Relaxed structures from a DFT study of As on Ge's site at the Lomer edge dislocation in Ge (Fd-3m)

They can include metastable forms and reference structures, such as a clean host or a free molecule. Learned potentials proposed many of the starting structures, and made any amorphous part.

The defect in the dipole's cell (AsGe559, charge +1), relaxed in r2SCAN:
560
Lattice="19.962 -20.1924 -2.0262 19.9653 20.1924 1.9898 0 0 16.0607" pbc="T T T"
Ge 20.046 -18.032 -0.018
Ge 22.151 -16.588 -0.021
Ge 18.168 -16.548 -0.018
Ge 20.487 -12.271 -0.019
Ge 24.498 -12.27 -0.024
Ge 16.585 -12.211 -0.014
Ge 12.658 -12.087 -0.012
Ge 10.645 -10.763 -0.01
Ge 14.661 -10.764 -0.014
Ge 18.557 -10.793 -0.016
Ge 22.496 -10.821 -0.022
Ge 26.567 -10.847 -0.026
Ge 8.652 -6.773 -0.009
Ge 12.644 -6.772 -0.012
Ge 16.518 -6.609 -0.014
Ge 20.392 -6.493 -0.02
Ge 24.424 -6.452 -0.024
Ge 28.555 -6.307 -0.028
Ge 32.655 -6.306 -0.031
Ge 10.647 -5.473 -0.01
Ge 6.793 -5.259 -0.009
Ge 14.507 -5.265 -0.012
Ge 18.353 -5.058 -0.017
Ge 22.332 -5.035 -0.021
Ge 26.396 -4.956 -0.025
Ge 34.808 -4.951 -0.033
Ge 30.603 -4.773 -0.029
Ge 9.401 -1.309 -0.01
Ge 11.893 -1.311 -0.011
Ge 5.639 -0.816 -0.006
Ge 15.652 -0.822 -0.016
Ge 1.606 -0.739 -0.004
Ge 19.685 -0.749 -0.018
Ge 23.725 -0.695 -0.021
Ge 37.492 -0.689 -0.036
Ge 27.829 -0.553 -0.025
Ge 33.386 -0.552 -0.032
Ge 20.86 13.73 1.948
Ge 19.682 -19.44 1.989
Ge 22.332 -15.155 1.987
Ge 18.353 -15.132 1.991
Ge 20.391 -13.698 1.988
Ge 24.423 -13.737 1.983
Ge 16.516 -13.582 1.994
Ge 10.642 -9.428 1.998
Ge 14.66 -9.425 1.994
Ge 18.557 -9.399 1.992
Ge 22.498 -9.369 1.985
Ge 26.569 -9.343 1.982
Ge 30.608 -9.335 1.979
Ge 8.629 -8.101 2
Ge 12.655 -8.102 1.996
Ge 16.585 -7.98 1.993
Ge 20.486 -7.92 1.989
Ge 24.499 -7.919 1.983
Ge 28.582 -7.825 1.98
Ge 10.647 -4.173 1.998
Ge 6.876 -3.901 2
Ge 14.421 -3.904 1.996
Ge 18.171 -3.641 1.99
Ge 22.153 -3.601 1.986
Ge 26.266 -3.495 1.982
Ge 34.946 -3.491 1.976
Ge 30.606 -3.237 1.979
Ge 8.877 -2.595 1.998
Ge 12.419 -2.599 1.997
Ge 5.203 -2.212 2.003
Ge 16.098 -2.219 1.992
Ge 20.047 -2.156 1.99
Ge 24.067 -2.112 1.986
Ge 37.14 -2.103 1.972
Ge 28.235 -1.969 1.983
Ge 32.973 -1.966 1.976
Ge 8.275 1.974 2.001
Ge 13.015 1.97 1.994
Ge 4.105 2.116 2.005
Ge 17.184 2.11 1.99
Ge 21.206 2.153 1.987
Ge 25.158 2.218 1.985
Ge 36.061 2.222 1.974
Ge 28.837 2.603 1.98
Ge 32.381 2.601 1.98
Ge 10.645 3.24 1.998
Ge 6.303 3.498 2.001
Ge 14.986 3.494 1.994
Ge 19.1 3.597 1.989
Ge 23.083 3.637 1.986
Ge 26.833 3.906 1.982
Ge 34.382 3.906 1.978
Ge 30.609 4.176 1.98
Ge 8.618 7.828 1.999
Ge 12.668 7.826 1.996
Ge 16.747 7.919 1.997
Ge 20.767 7.906 1.987
Ge 24.67 7.984 1.989
Ge 28.6 8.104 1.982
Ge 10.643 9.336 1.997
Ge 14.68 9.344 1.992
Ge 18.763 9.359 1.969
Ge 22.684 9.396 1.967
Ge 26.595 9.427 1.981
Ge 24.749 13.586 1.974
Ge 16.817 13.742 1.984
Ge 22.922 15.144 1.994
Ge 18.899 15.166 2.002
Ge 20.046 -18.033 3.998
Ge 22.151 -16.589 3.994
Ge 18.168 -16.549 3.997
Ge 20.487 -12.271 3.997
Ge 24.498 -12.27 3.991
Ge 16.585 -12.212 4.001
Ge 12.659 -12.088 4.003
Ge 10.645 -10.763 4.006
Ge 14.661 -10.764 4.002
Ge 18.557 -10.793 3.999
Ge 22.496 -10.821 3.993
Ge 26.567 -10.847 3.989
Ge 8.652 -6.773 4.008
Ge 12.644 -6.772 4.004
Ge 16.518 -6.609 4.001
Ge 20.392 -6.493 3.995
Ge 24.424 -6.453 3.991
Ge 28.555 -6.307 3.988
Ge 32.655 -6.306 3.986
Ge 10.647 -5.473 4.005
Ge 6.793 -5.26 4.008
Ge 14.507 -5.265 4.003
Ge 18.353 -5.058 3.998
Ge 22.332 -5.035 3.994
Ge 26.396 -4.956 3.99
Ge 34.808 -4.951 3.983
Ge 30.603 -4.773 3.986
Ge 9.401 -1.309 4.006
Ge 11.893 -1.311 4.005
Ge 5.639 -0.816 4.013
Ge 15.652 -0.822 3.999
Ge 1.606 -0.739 4.015
Ge 19.684 -0.749 3.997
Ge 23.725 -0.695 3.994
Ge 37.492 -0.688 3.98
Ge 27.83 -0.554 3.991
Ge 33.386 -0.552 3.984
Ge 7.868 0.558 4.009
Ge 13.425 0.556 4.002
Ge 3.763 0.699 4.013
Ge 17.528 0.693 3.998
Ge 21.568 0.745 3.994
Ge 25.601 0.821 3.993
Ge 35.614 0.826 3.982
Ge 29.361 1.314 3.987
Ge 31.853 1.314 3.987
Ge 10.643 4.776 4.005
Ge 6.434 4.96 4.009
Ge 14.852 4.956 4.002
Ge 18.918 5.029 3.997
Ge 22.903 5.053 3.994
Ge 26.75 5.267 3.989
Ge 34.471 5.266 3.985
Ge 30.611 5.477 3.987
Ge 8.592 6.309 4.006
Ge 12.694 6.307 4.004
Ge 16.827 6.449 4.001
Ge 20.861 6.482 3.996
Ge 24.735 6.608 3.991
Ge 28.613 6.774 3.989
Ge 32.607 6.775 3.985
Ge 14.684 10.843 4.002
Ge 18.715 10.789 3.999
Ge 22.729 10.777 3.992
Ge 26.59 10.762 3.991
Ge 24.678 12.235 3.991
Ge 16.744 12.294 4.001
As 20.762 12.273 3.995
Ge 12.671 12.369 4.004
Ge 19.101 16.609 3.998
Ge 23.089 16.569 3.995
Ge 21.208 18.049 3.995
Ge 19.682 -19.443 6.004
Ge 22.332 -15.156 6.002
Ge 18.353 -15.133 6.006
Ge 20.391 -13.698 6.003
Ge 24.423 -13.737 5.999
Ge 16.516 -13.582 6.009
Ge 10.648 -9.428 6.013
Ge 14.662 -9.425 6.009
Ge 18.558 -9.399 6.007
Ge 22.497 -9.369 6
Ge 26.567 -9.343 5.997
Ge 30.604 -9.335 5.994
Ge 8.636 -8.103 6.016
Ge 12.659 -8.102 6.011
Ge 16.586 -7.979 6.009
Ge 20.486 -7.919 6.004
Ge 24.498 -7.919 5.999
Ge 28.579 -7.825 5.996
Ge 10.646 -4.173 6.013
Ge 6.875 -3.901 6.017
Ge 14.421 -3.904 6.011
Ge 18.171 -3.641 6.005
Ge 22.152 -3.601 6.001
Ge 26.267 -3.494 5.997
Ge 34.947 -3.492 5.992
Ge 30.606 -3.237 5.994
Ge 8.876 -2.596 6.014
Ge 12.419 -2.6 6.012
Ge 5.196 -2.218 6.017
Ge 16.098 -2.219 6.007
Ge 20.047 -2.156 6.005
Ge 24.067 -2.112 6.002
Ge 37.147 -2.113 5.983
Ge 28.236 -1.969 5.998
Ge 32.975 -1.967 5.991
Ge 8.275 1.973 6.017
Ge 13.015 1.97 6.009
Ge 4.105 2.116 6.021
Ge 17.184 2.11 6.005
Ge 21.207 2.153 6.002
Ge 25.158 2.218 6
Ge 36.061 2.221 5.989
Ge 28.837 2.603 5.995
Ge 32.381 2.6 5.995
Ge 10.644 3.24 6.013
Ge 6.303 3.498 6.016
Ge 14.986 3.494 6.01
Ge 19.1 3.597 6.006
Ge 23.083 3.637 6.003
Ge 26.833 3.905 5.997
Ge 34.383 3.906 5.993
Ge 30.609 4.176 5.995
Ge 8.618 7.828 6.014
Ge 12.668 7.826 6.011
Ge 16.748 7.919 6.004
Ge 20.767 7.906 6.005
Ge 24.67 7.984 5.994
Ge 28.6 8.104 5.996
Ge 10.643 9.336 6.013
Ge 14.68 9.344 6.012
Ge 18.763 9.359 6.028
Ge 22.685 9.396 6.017
Ge 26.595 9.427 6.001
Ge 24.749 13.587 6.009
Ge 16.818 13.743 6.018
Ge 20.861 13.73 6.044
Ge 22.921 15.144 5.995
Ge 18.9 15.167 5.994
Ge 20.047 -18.035 8.012
Ge 18.168 -16.55 8.012
Ge 22.151 -16.59 8.009
Ge 20.487 -12.271 8.011
Ge 24.498 -12.271 8.006
Ge 16.586 -12.212 8.016
Ge 12.66 -12.088 8.018
Ge 10.647 -10.764 8.021
Ge 14.662 -10.764 8.017
Ge 18.557 -10.793 8.014
Ge 22.496 -10.821 8.008
Ge 26.566 -10.847 8.005
Ge 8.651 -6.772 8.023
Ge 12.644 -6.772 8.019
Ge 16.518 -6.609 8.016
Ge 20.392 -6.493 8.011
Ge 24.424 -6.452 8.006
Ge 28.554 -6.307 8.003
Ge 32.656 -6.306 8.001
Ge 10.647 -5.473 8.021
Ge 6.789 -5.263 8.024
Ge 14.508 -5.265 8.018
Ge 18.354 -5.058 8.013
Ge 22.332 -5.035 8.01
Ge 26.396 -4.956 8.005
Ge 34.812 -4.955 7.999
Ge 30.604 -4.773 8.002
Ge 9.401 -1.309 8.021
Ge 11.893 -1.311 8.02
Ge 5.636 -0.82 8.026
Ge 15.652 -0.822 8.014
Ge 1.606 -0.743 8.03
Ge 19.685 -0.749 8.012
Ge 23.725 -0.695 8.009
Ge 37.495 -0.695 7.993
Ge 27.829 -0.554 8.006
Ge 33.387 -0.553 7.999
Ge 7.866 0.556 8.024
Ge 13.425 0.556 8.017
Ge 3.762 0.697 8.028
Ge 17.528 0.693 8.013
Ge 21.568 0.746 8.01
Ge 25.601 0.821 8.008
Ge 35.617 0.821 7.994
Ge 29.362 1.313 8.002
Ge 31.853 1.314 8.002
Ge 10.643 4.776 8.02
Ge 6.434 4.96 8.024
Ge 14.854 4.958 8.015
Ge 18.919 5.032 8.012
Ge 22.902 5.055 8.01
Ge 26.747 5.27 8.002
Ge 34.471 5.265 8.001
Ge 30.611 5.477 8.002
Ge 8.592 6.309 8.022
Ge 12.695 6.308 8.019
Ge 16.829 6.453 8.017
Ge 20.862 6.485 8.018
Ge 24.733 6.612 8.005
Ge 28.613 6.774 8.004
Ge 32.607 6.774 8.001
Ge 14.678 10.848 8.02
Ge 18.745 10.822 8.025
Ge 22.706 10.795 8.019
Ge 26.599 10.766 8.009
Ge 24.676 12.213 8.013
Ge 16.745 12.273 8.022
Ge 20.765 12.253 8.024
Ge 12.665 12.368 8.02
Ge 19.108 16.593 8.016
Ge 23.082 16.556 8.015
Ge 21.208 18.043 8.01
Ge 19.682 -19.443 10.021
Ge 22.332 -15.156 10.017
Ge 18.354 -15.133 10.02
Ge 20.391 -13.698 10.018
Ge 24.422 -13.737 10.014
Ge 16.516 -13.582 10.024
Ge 10.648 -9.428 10.028
Ge 14.663 -9.425 10.024
Ge 18.558 -9.399 10.022
Ge 22.497 -9.369 10.016
Ge 26.567 -9.343 10.012
Ge 30.604 -9.334 10.009
Ge 8.636 -8.104 10.03
Ge 12.659 -8.102 10.026
Ge 16.586 -7.979 10.024
Ge 20.486 -7.919 10.019
Ge 24.498 -7.919 10.014
Ge 28.579 -7.826 10.01
Ge 10.646 -4.172 10.028
Ge 6.874 -3.901 10.03
Ge 14.421 -3.904 10.026
Ge 18.171 -3.641 10.02
Ge 22.153 -3.601 10.017
Ge 26.266 -3.494 10.013
Ge 34.947 -3.492 10.006
Ge 30.606 -3.237 10.009
Ge 8.876 -2.596 10.028
Ge 12.419 -2.599 10.027
Ge 5.195 -2.217 10.034
Ge 16.098 -2.218 10.022
Ge 20.047 -2.155 10.02
Ge 24.067 -2.112 10.017
Ge 37.146 -2.11 10.002
Ge 28.235 -1.969 10.013
Ge 32.975 -1.968 10.006
Ge 8.274 1.973 10.031
Ge 13.016 1.971 10.024
Ge 4.105 2.114 10.036
Ge 17.185 2.111 10.02
Ge 21.207 2.154 10.017
Ge 25.158 2.219 10.015
Ge 36.063 2.217 10.004
Ge 28.836 2.604 10.009
Ge 32.381 2.6 10.01
Ge 10.644 3.24 10.028
Ge 6.303 3.498 10.031
Ge 14.987 3.495 10.024
Ge 19.1 3.598 10.021
Ge 23.084 3.639 10.018
Ge 26.832 3.907 10.01
Ge 34.383 3.903 10.008
Ge 30.609 4.176 10.009
Ge 8.617 7.828 10.029
Ge 12.667 7.827 10.027
Ge 16.75 7.919 10.024
Ge 20.767 7.918 10.02
Ge 24.672 7.98 10.015
Ge 28.601 8.103 10.012
Ge 10.642 9.336 10.028
Ge 14.68 9.343 10.027
Ge 18.753 9.364 10.028
Ge 22.697 9.394 10.021
Ge 26.596 9.425 10.015
Ge 24.742 13.587 10.018
Ge 16.825 13.743 10.027
Ge 20.861 13.71 10.021
Ge 22.904 15.135 10.02
Ge 18.916 15.16 10.022
Ge 20.046 -18.033 12.027
Ge 22.151 -16.589 12.024
Ge 18.168 -16.549 12.028
Ge 20.487 -12.271 12.027
Ge 24.498 -12.271 12.021
Ge 16.586 -12.212 12.031
Ge 12.66 -12.088 12.033
Ge 10.647 -10.764 12.035
Ge 14.662 -10.764 12.032
Ge 18.557 -10.793 12.029
Ge 22.496 -10.821 12.023
Ge 26.566 -10.847 12.019
Ge 8.651 -6.773 12.036
Ge 12.644 -6.772 12.034
Ge 16.518 -6.609 12.031
Ge 20.392 -6.492 12.026
Ge 24.424 -6.452 12.021
Ge 28.554 -6.307 12.018
Ge 32.656 -6.306 12.015
Ge 10.647 -5.474 12.035
Ge 6.789 -5.264 12.036
Ge 14.508 -5.265 12.033
Ge 18.354 -5.058 12.028
Ge 22.332 -5.035 12.025
Ge 26.396 -4.956 12.02
Ge 34.812 -4.955 12.013
Ge 30.604 -4.773 12.016
Ge 9.401 -1.308 12.036
Ge 11.893 -1.31 12.035
Ge 5.637 -0.819 12.041
Ge 15.653 -0.822 12.03
Ge 1.606 -0.743 12.042
Ge 19.685 -0.748 12.028
Ge 23.725 -0.695 12.025
Ge 37.494 -0.694 12.011
Ge 27.829 -0.553 12.021
Ge 33.386 -0.552 12.013
Ge 7.866 0.557 12.039
Ge 13.426 0.557 12.032
Ge 3.762 0.697 12.043
Ge 17.528 0.694 12.028
Ge 21.569 0.746 12.025
Ge 25.6 0.822 12.023
Ge 35.616 0.822 12.014
Ge 29.36 1.316 12.017
Ge 31.852 1.314 12.018
Ge 10.643 4.776 12.035
Ge 6.434 4.96 12.039
Ge 14.853 4.957 12.032
Ge 18.919 5.033 12.027
Ge 22.902 5.056 12.025
Ge 26.75 5.266 12.02
Ge 34.472 5.265 12.015
Ge 30.612 5.476 12.017
Ge 8.592 6.309 12.037
Ge 12.694 6.307 12.034
Ge 16.826 6.45 12.031
Ge 20.861 6.488 12.027
Ge 24.737 6.607 12.021
Ge 28.614 6.773 12.019
Ge 32.608 6.774 12.015
Ge 14.68 10.849 12.033
Ge 18.753 10.824 12.029
Ge 22.7 10.796 12.023
Ge 26.598 10.766 12.021
Ge 24.673 12.212 12.022
Ge 16.749 12.272 12.031
Ge 20.767 12.268 12.026
Ge 12.666 12.367 12.034
Ge 19.102 16.597 12.029
Ge 23.085 16.558 12.026
Ge 21.207 18.041 12.026
Ge 19.682 -19.44 14.035
Ge 22.332 -15.155 14.032
Ge 18.353 -15.132 14.036
Ge 20.391 -13.698 14.033
Ge 24.423 -13.737 14.029
Ge 16.516 -13.582 14.039
Ge 10.648 -9.428 14.043
Ge 14.663 -9.425 14.039
Ge 18.558 -9.399 14.037
Ge 22.497 -9.369 14.031
Ge 26.567 -9.343 14.027
Ge 30.604 -9.335 14.024
Ge 8.636 -8.103 14.044
Ge 12.659 -8.102 14.041
Ge 16.586 -7.979 14.039
Ge 20.486 -7.919 14.034
Ge 24.498 -7.919 14.029
Ge 28.579 -7.825 14.025
Ge 10.646 -4.173 14.043
Ge 6.875 -3.901 14.042
Ge 14.421 -3.904 14.041
Ge 18.171 -3.641 14.035
Ge 22.153 -3.601 14.032
Ge 26.267 -3.494 14.027
Ge 34.947 -3.492 14.02
Ge 30.606 -3.237 14.024
Ge 8.876 -2.595 14.043
Ge 12.419 -2.599 14.042
Ge 5.197 -2.218 14.05
Ge 16.098 -2.218 14.037
Ge 20.047 -2.155 14.035
Ge 24.067 -2.112 14.032
Ge 37.147 -2.113 14.021
Ge 28.236 -1.968 14.028
Ge 32.975 -1.967 14.021
Ge 8.275 1.974 14.046
Ge 13.016 1.971 14.04
Ge 4.105 2.116 14.05
Ge 17.185 2.111 14.036
Ge 21.207 2.154 14.033
Ge 25.158 2.219 14.031
Ge 36.061 2.221 14.02
Ge 28.836 2.604 14.026
Ge 32.381 2.6 14.025
Ge 10.644 3.241 14.043
Ge 6.303 3.498 14.046
Ge 14.987 3.496 14.04
Ge 19.1 3.598 14.035
Ge 23.083 3.639 14.032
Ge 26.832 3.907 14.028
Ge 34.382 3.906 14.023
Ge 30.609 4.176 14.025
Ge 8.618 7.828 14.044
Ge 12.667 7.827 14.041
Ge 16.75 7.919 14.037
Ge 20.767 7.918 14.031
Ge 24.672 7.98 14.028
Ge 28.601 8.103 14.027
Ge 10.642 9.336 14.042
Ge 14.68 9.343 14.039
Ge 18.753 9.364 14.03
Ge 22.697 9.394 14.024
Ge 26.596 9.425 14.027
Ge 24.742 13.587 14.025
Ge 16.825 13.743 14.035
Ge 20.861 13.709 14.033
Ge 22.904 15.135 14.03
Ge 18.916 15.159 14.034
Ge 13.425 0.556 16.047
Ge 17.528 0.693 16.043
Ge 21.568 0.746 16.04
Ge 25.6 0.821 16.038
Ge 35.614 0.825 16.026
Ge 29.361 1.314 16.033
Ge 31.853 1.314 16.033
Ge 14.854 4.958 16.049
Ge 18.919 5.031 16.043
Ge 22.902 5.055 16.04
Ge 26.747 5.27 16.037
Ge 34.471 5.266 16.031
Ge 30.611 5.477 16.033
Ge 12.695 6.308 16.049
Ge 16.829 6.453 16.045
Ge 20.862 6.485 16.035
Ge 24.732 6.612 16.038
Ge 28.613 6.774 16.035
Ge 32.607 6.775 16.031
Ge 14.677 10.848 16.046
Ge 18.745 10.821 16.034
Ge 22.706 10.794 16.027
Ge 26.6 10.765 16.034
Ge 24.676 12.213 16.03
Ge 16.745 12.273 16.04
Ge 20.764 12.252 16.029
Ge 12.665 12.368 16.048
Ge 19.108 16.593 16.041
Ge 23.082 16.556 16.035
Ge 21.208 18.043 16.042
Ge 7.868 0.558 16.054
Ge 3.763 0.699 16.058
Ge 10.643 4.776 16.051
Ge 6.434 4.96 16.054
Ge 8.592 6.309 16.052
